{"formula": "O-covered Ir(111) (0.25 ML, fcc sites, 2×2)", "case": "Si atom (in ClHSi; bonded to H and Cl, and to O and Ir of the surface) of reacted SiH2Cl2 (split into ClHSi (on Ir and O), OH (with O from the slab, with no bond to the surface) and Cl (on Ir)), adsorbate coverage of 0.98 per nm²", "xc": "RPBE ΔSCF on r2SCAN+rVV10 geometries", "remark": "its lab check passed, but had no case like this; other products may be lower", "E_B(Si 2p3/2) (E_F = 0, calibrated to one experimental line) [eV]": 100.41}
{"formula": "dried amorphous SiO2, with strained, exposed Si and 1.4 free OH per nm²", "case": "surface Si atom (bonded to 3 O, and to F of the adsorbate; 1.5 Å below the adsorbate-free surface's top heavy atom) beside reacted WF6 (split into F5W (on O) and F (on Si)), coverage 0.69 per nm²", "xc": "PBEsol ΔSCF on r2SCAN+rVV10 geometries", "remark": "its lab check passed, but had no case like this; one small patch, and a learned potential made the glass; the surface is metastable, as it has a lower form; other products may be lower", "silicon 2p3/2 ionisation energy referred to the adsorbate-free surface's vacuum level after calibration against a single measured line [eV]": 109.03, "silicon 2p3/2 core-electron binding energy shift (ΔCEBE) from the same level in the substrate [eV]": 0.46}
{"formula": "bare Si(100) p(2×2) surface with tilted dimers", "case": "surface Si atom (bonded to 3 Si, and to C of the adsorbate; 0.4 Å below the adsorbate-free surface's top heavy atom) beside intact adsorbed EtCOOH, adsorbate coverage of 0.85 per nm²", "xc": "HSE06 ΔSCF on r2SCAN+rVV10 geometries", "silicon 2p3/2 ionisation energy referred to the adsorbate-free surface's vacuum level after calibration against a single measured line [eV]": 104.19, "silicon 2p3/2 core-electron binding energy shift (ΔCEBE) from the same level in the substrate [eV]": -0.11}
{"formula": "clean NiSi(010) (Pnma setting, b the shortest axis)", "case": "Si atom (bonded to 2 H and I, and to Si of the surface) of intact adsorbed SiH2I2, adsorbate coverage of 0.89 per nm²", "xc": "RPBE ΔSCF on r2SCAN+rVV10 geometries", "remark": "its lab check passed, but had no case like this; the thin slab distorts; the surface is metastable, as it has a lower form; partly dissociated, with a bond stretched by over 18%; at best metastable, as a reacted form is lower", "E_B(Si 2p3/2) (E_F = 0, calibrated to one experimental line) [eV]": 100.41, "silicon 2p3/2 core-electron binding energy shift (ΔCEBE) from the same level in the substrate [eV]": 0.73}
{"formula": "clean RuAl(110) surface", "case": "Si atom (bonded to O and 3 C) of intact adsorbed SiMe3(OMe), adsorbate coverage of 1.00 per nm²", "xc": "r2SCAN ΔSCF on r2SCAN+rVV10 geometries", "remark": "its lab check passed, but had no case like this; at best metastable, as a reacted form is lower; the hole is probably overscreened in this small cell", "E_B(Si 2p3/2) (E_F = 0, calibrated to one experimental line) [eV]": 101.50}
{"formula": "(100)-oriented Si0.5Ge0.5 in the 2×1 dimer reconstruction with one chemisorbed H at every dimer atom", "case": "surface Si atom (bonded to H, Si and Ge, and to N of the adsorbate; level with the adsorbate-free surface's top heavy atom) beside reacted Sn(NMe2)4 (split into C6H18N3Sn (on Ge) and C2H6N (on Si)), adsorbate coverage of 0.82 per nm²", "xc": "r2SCAN ΔSCF on r2SCAN+rVV10 geometries", "remark": "its lab check passed, but had no case like this; one random arrangement of the alloy; other products may be lower", "silicon 2p3/2 ionisation energy referred to the adsorbate-free surface's vacuum level after calibration against a single measured line [eV]": 104.48, "silicon 2p3/2 core-electron binding energy shift (ΔCEBE) from the same level in the substrate [eV]": 0.53, "initial-state contribution to the Si 2p3/2 core-level shift relative to the substrate peak [eV]": 0.00, "screening component of the substrate-referenced silicon 2p3/2 binding-energy shift [eV]": 0.53}
{"formula": "amorphous InGaZnO4 with a surface OH density of 6.9 nm⁻²", "case": "Si atom (in Cl5Si2; bonded to 2 Cl and Si, and to O of the surface) of the adsorbed product of the step O-H* + Si2Cl6 → O-Si(SiCl3)Cl2* + HCl (SiCl3 = trichlorosilyl), adsorbate coverage of 0.86 per nm²", "xc": "HSE06 ΔSCF on r2SCAN+rVV10 geometries", "remark": "its lab check passed, but had no case like this; one small patch, and a learned potential made the glass; the surface is metastable, as it has a lower form; the product may have lower forms", "silicon 2p3/2 ionisation energy referred to the adsorbate-free surface's vacuum level after calibration against a single measured line [eV]": 107.57}
{"formula": "amorphous Si3N4 slab terminated by NH2 (4.3 nm⁻²) and NH (4.3 nm⁻²)", "case": "surface Si atom (bonded to 3 N, and to F of the adsorbate; 2.4 Å below the adsorbate-free surface's top heavy atom) beside reacted NF3 (split into N2 (with N from the slab, with no bond to the surface), 2 × F (on Si) and HF (with H from the slab, with no bond to the surface)), adsorbate coverage of 0.86 per nm²", "xc": "HSE06 ΔSCF on r2SCAN+rVV10 geometries", "remark": "its lab check passed, but had no case like this; one small patch, and a learned potential made the glass; the surface is metastable, as it has a lower form; other products may be lower", "silicon 2p3/2 ionisation energy referred to the adsorbate-free surface's vacuum level after calibration against a single measured line [eV]": 105.80, "silicon 2p3/2 core-electron binding energy shift (ΔCEBE) from the same level in the substrate [eV]": 0.53}
{"formula": "bare CoSi2(111), ending in a Si-Co-Si trilayer", "case": "Si atom (in C4H12NSi; bonded to 2 H and N, and to Co of the surface) of reacted SiH3(NEt2) (split into C4H12NSi (on Co and Si) and H (on Co and Si)), coverage 0.91 per nm²", "xc": "r2SCAN ΔSCF on r2SCAN+rVV10 geometries", "remark": "its lab check passed, but had no case like this; other products may be lower", "E_B(Si 2p3/2) (E_F = 0, calibrated to one experimental line) [eV]": 100.14, "silicon 2p3/2 core-electron binding energy shift (ΔCEBE) from the same level in the substrate [eV]": 0.75, "initial-state contribution to the Si 2p3/2 core-level shift relative to the substrate peak [eV]": 0.02, "screening component of the substrate-referenced silicon 2p3/2 binding-energy shift [eV]": 0.73}
{"formula": "clean GaAs(110) surface", "case": "Si atom (in ClH2Si; bonded to 2 H and Cl, and to As of the surface) of reacted SiH2Cl2 (split into ClH2Si (on As) and Cl (on Ga)), adsorbate coverage of 0.74 per nm²", "xc": "HSE06 ΔSCF on r2SCAN+rVV10 geometries", "remark": "its lab check passed, but had no case like this; other products may be lower", "silicon 2p3/2 ionisation energy referred to the adsorbate-free surface's vacuum level after calibration against a single measured line [eV]": 106.45}
{"formula": "bare α-Al2O3 (0001) substrate", "case": "Si atom (in I3Si; bonded to 3 I, and to O of the surface) of reacted SiI4 (split into I3Si (on Al and O) and I (on Al)), adsorbate coverage of 0.73 per nm²", "xc": "HSE06 ΔSCF on r2SCAN+rVV10 geometries", "remark": "its lab check passed, but had no case like this; other products may be lower", "silicon 2p3/2 ionisation energy referred to the adsorbate-free surface's vacuum level after calibration against a single measured line [eV]": 108.00}
{"formula": "bare Rh(111)", "case": "Si atom (in C2H6NSi; bonded to N, and to 3 Rh of the surface) of reacted SiH3(NMe2) (split into C2H6NSi (on Rh) and 3 × H (on Rh)), coverage 1.01 per nm²", "xc": "r2SCAN ΔSCF on r2SCAN+rVV10 geometries", "remark": "its lab check passed, but had no case like this; other products may be lower", "E_B(Si 2p3/2) (E_F = 0, calibrated to one experimental line) [eV]": 99.34}